Calculated properties

rhombohedral MoS2, Pb_Mo
functional: hybrid DFT (HSE06)
nearest-neighbour distance dNN of Pb (neighbour: S), charge 0: 2.59 angstrom
distance of the Pb atom from the lattice site, charge 0: 0.05 angstrom
nearest-neighbour distance dNN of Pb (neighbour: S), charge -1: 2.59 angstrom
distance of the Pb atom from the lattice site, charge -1: 0.05 angstrom
nearest-neighbour distance dNN of Pb (neighbour: S), charge -2: 2.59 angstrom
distance of the Pb atom from the lattice site, charge -2: 0.02 angstrom